Computed values

[hybrid DFT (HSE06)] Cu2Al3 (space group P-3m1), Zr substituting for Al (6-fold site), 1 in 27: density of states within about 0.4 eV of the Fermi energy = 0.259 states/eV per atom
[AM05] GeSi7 (space group R-3m), As substituting for Ge, under +0.8% of biaxial strain in the (0001) plane ({111} on the underlying cubic axes), 25% As: density of states within about 0.4 eV of the Fermi energy = 0.446 states/eV per atom
[DFT (PBEsol)] Ga4PBi3 (space group P-43m): density of states within about 0.4 eV of the Fermi energy = 0.125 states/eV per atom, polycrystalline shear modulus in the Voigt-Reuss-Hill approximation = 22.99 GPa, E_VRH = 59.57 GPa, elastic constant C11 = 71.64 GPa, elastic constant C12 = 37.08 GPa, elastic constant C44 = 27.83 GPa
[HSE12] MgZr2Pt2 (space group P4/mbm): density of states within about 0.4 eV of the Fermi energy = 0.497 states/eV per atom